DFT results

Compound & Space group & Functional & Bulk over shear modulus & Longitudinal sound speed [km/s] & Transverse sound speed [km/s] & Mean sound speed [km/s] & Debye temperature [K] & Minimum lattice thermal conductivity [W/(m K)] \\
\hline
triclinic Sr$_3$Fe$_3$N$_5$ & P-1, #2 & r2SCAN & 2.21 & 5.63 & 2.99 & 3.34 & 405 & 1.1 \\
orthorhombic ordered Cs$_{0.5}$Rb$_{0.5}$C & Pnma, #62 & r2SCAN & 2.67 & 2.79 & 1.40 & 1.57 & 151 & 0.33 \\